DFT results

* Y3Co4B4N3 in I4/mmm, tetragonal: r2SCAN bulk modulus 215 GPa
* Ti3Al5 in Cmmm, orthorhombic: r2SCAN absorption of a small sphere in water (400 to 700 nm) 15 μm²/μm³, absorption of a small sphere in water (700 to 1350 nm) 5.3 μm²/μm³
* Pd6Cu2Sn in C2/m, monoclinic: r2SCAN mean interband ε2 from 800 to 2500 nm 54
* BaICl in Pnma, orthorhombic: r²SCAN+rVV10 electron density of states mass 0.51 m_e, effective density of conduction states at 300 K 9.2e+18 per cm³, distance to the next conduction band 0.60 eV, hole mass 1.5 m_e, hole density of states mass 1.6 m_e, effective density of valence states at 300 K 5.2e+19 per cm³
* Ti2V2Al in I4/mmm, tetragonal: r2SCAN resistivity times mean free path along worst axis 37.6 ×10⁻¹⁶ Ω m²
* BaZnAs2 in Cmcm: r²SCAN+rVV10 reflectance (450 nm) 39 %, reflectance (550 nm) 35 %, reflectance (633 nm) 30 %, reflectance (650 nm) 30 %
* β-NaCaAlF6: r2SCAN elastic constant (C11) 96.8 GPa, elastic constant (C12) 44.3 GPa, elastic constant (C13) 54.5 GPa, elastic constant (C33) 88.6 GPa, elastic constant (C44) 33.4 GPa, elastic constant (C14) 4.7 GPa
* Cs3MnZr7Cl20 in R-3c, rhombohedral: r²SCAN+rVV10 mean Bader basin volume (Cs) 36.5 Å³, mean Bader basin volume (Mn) 20.4 Å³, mean Bader basin volume (Zr) 13.7 Å³, mean Bader basin volume (Cl) 30.1 Å³
* C15H14BrN3O2S in P-1: HSE06 theoretical band gap 3.1 eV
* ordered Hf0.8Ti0.2N in I4/m, tetragonal: r2SCAN elastic constant (C11) 538 GPa, elastic constant (C12) 149 GPa, elastic constant (C13) 117 GPa, elastic constant (C33) 600 GPa, elastic constant (C44) 139 GPa, elastic constant (C66) 157 GPa
* V2Co2Ir2ZnAl in P-4m2, tetragonal: r2SCAN electrons per atom (filled shells, Zn 3d) 9.9, band centre from the Fermi level (filled shells, Zn 3d) -7.47 eV, electrons per atom (filled shells, Al 3p) 2.6, band centre from the Fermi level (filled shells, Al 3p) -4.22 eV
* Mg2Al7 in P-31m, trigonal: r2SCAN mean Bader charge (Mg) 1.50 e, mean Bader charge (Al) -0.43 e
* Li8Mn2Pa2O11 in P1, triclinic: r²SCAN+U formation energy -2.6 eV/atom
* ZrNb5 in Cmmm, orthorhombic: r2SCAN states at the Fermi level 1.51 per eV per atom
* Zr2FeSb in P2_1/m, monoclinic: r2SCAN volume 20 Å³/atom
* SrCaPbBr6 in P42nm: r²SCAN+rVV10 electrons per atom (filled shells, Pb 6s) 2.0, band centre from the valence band top (filled shells, Pb 6s) -6.11 eV, electrons per atom (filled shells, Pb 6p) 1.3, electrons per atom (filled shells, Br 4p) 5.7, band centre from the valence band top (filled shells, Br 4p) -1.36 eV
* NbNiAs2 in Pnma, orthorhombic: r2SCAN states at the Fermi level per eV per atom of its element (Nb 4d) 0.57, states at the Fermi level per eV per atom of its element (Ni 3d) 0.45, states at the Fermi level per eV per atom of its element (As 4s) 0.027, states at the Fermi level per eV per atom of its element (As 4p) 0.19
* Cs2As2Te5 in P-1: r²SCAN+rVV10 mean Bader basin volume (Cs) 40.4 Å³, mean Bader basin volume (As) 27.0 Å³, mean Bader basin volume (Te) 42.8 Å³
* SrNi2In3 in Cmcm, orthorhombic: r2SCAN wavelength (dip in reflectance) 520 nm, reflectance (dip in reflectance) 47 %
* Hf5Ge2Si2 in Cmce, orthorhombic: r2SCAN mean interband ε2 from 800 to 2500 nm 30
* BaAg3F6 in Cmmm: r2SCAN gap slope with pressure -40.4 meV/GPa, theoretical gap slope with log volume 2.07 eV, theoretical least direct gap slope with log volume 1.74 eV, log moment slope with log volume 1.15, hydrostatic bulk modulus 51.2 GPa
* TaVS4 in P2/m: r²SCAN+rVV10 sizes of spin moments (with spin-orbit coupling, V) 1.41 μB
* La4Rh2Pd in I-42d: r2SCAN unscreened plasma energy of free electrons 1.58 eV, least unscreened plasma energy over polarisations 1.53 eV, lowest plasmon 10.63 eV, sunlight absorbed by an opaque piece 43 %, daylight through a 10 nm film 23 %, width of hyperbolic range 0.00 eV
* Yb2Te2S2O13 in P-1, triclinic: r2SCAN electrons per atom (filled shells, Te 5p) 1.9, band centre from the valence band top (filled shells, Te 5p) -3.74 eV, electrons per atom (filled shells, S 3p) 1.2, band centre from the valence band top (filled shells, S 3p) -6.43 eV, electrons per atom (filled shells, O 2p) 4.9, band centre from the valence band top (filled shells, O 2p) -2.67 eV
* AgZnNiF6 in C2/c, monoclinic: r²SCAN+U elastic constant (C11) 141 GPa, elastic constant (C12) 76.0 GPa, elastic constant (C13) 66.6 GPa, elastic constant (C22) 115 GPa, elastic constant (C23) 60.3 GPa, elastic constant (C33) 81.7 GPa
* Ca2Pt2P in C2/c, monoclinic: r2SCAN interband ε2 (0.5 eV) 43, interband ε2 (0.75 eV) 26, interband ε2 (1 eV) 20, interband ε2 (1.25 eV) 15, interband ε2 (1.5 eV) 13, interband ε2 (2 eV) 10
* TaO2 in P2_1/c, monoclinic: r2SCAN electrons per atom (filled shells, Ta 5d) 2.7, band centre from the valence band top (filled shells, Ta 5d) -5.01 eV, electrons per atom (filled shells, O 2p) 4.9, band centre from the valence band top (filled shells, O 2p) -5.84 eV
* La2Pd2Zn in P4/mbm, tetragonal: r2SCAN colour CIELAB (L*) 78, colour CIELAB (a*) 2, colour CIELAB (b*) 9, colour CIELAB (C*) 9
* Tl2YGaCl6 in R-3, rhombohedral: HSE06 theoretical least direct gap 3.66 eV, theoretical band gap with spin-orbit coupling 3.51 eV, theoretical least direct gap with spin-orbit coupling 3.51 eV
* Ti3CP in Cmcm, orthorhombic: r2SCAN (remark: metallic, and in good metals electrons carry most of the heat) bulk over shear modulus 1.50, longitudinal sound speed 8.58 km/s, transverse sound speed 5.10 km/s, mean sound speed 5.64 km/s, Debye temperature 714 K, minimum lattice thermal conductivity 1.9 W/(m K)
* Sc4AgAu2Ga in R-3m, rhombohedral: r2SCAN field gradient Vzz (Ag) -1.19 ×10²¹ V/m², field gradient's asymmetry (Ag) 0.00, field gradient Vzz (Ga) -0.03 ×10²¹ V/m²
* LiAg2Bi3S6 in C2/m, monoclinic: r2SCAN electron mass (along b) 0.19 m_e, electron mass (at 24° from [101]) 0.20 m_e, electron mass (at 18° from [10−1]) 1.6 m_e